Calculations on Rh$_{\mathrm{i}}$ in α-Al$_{2}$O$_{3}$ [R$\bar{3}$c] (charge +1, spin 1, about S6 symmetry, nucleus: Al with 6 O at 1.82 to 2.09 Å and 1 Rh at 2.24 Å, 2.24 Å from the atom with the most spin, mean of 2 alike) with PBEsol on HSE06 geometries (remark: the isotropic part lacks core polarization) yield a ²⁷Al Fermi contact coupling A$_{iso}$ of -13.5 MHz and an axial part b of the aluminum-27 hyperfine interaction (A∥ = A$_{iso}$ + 2b) of 0.79 MHz.
Calculations on Ir$_{\mathrm{Al}}$ in wurtzite AlN (charge 0, spin 1, about C3v symmetry, nucleus: Al with 4 N at 1.88 to 1.91 Å, 2.96 Å from the atom with the most spin, mean of 3 alike) with PBEsol on HSE06 geometries (remark: the isotropic part lacks core polarization) yield a ²⁷Al Fermi contact coupling A$_{iso}$ of -2.29 MHz and an axial part b of the aluminum-27 hyperfine interaction (A∥ = A$_{iso}$ + 2b) of 0.56 MHz.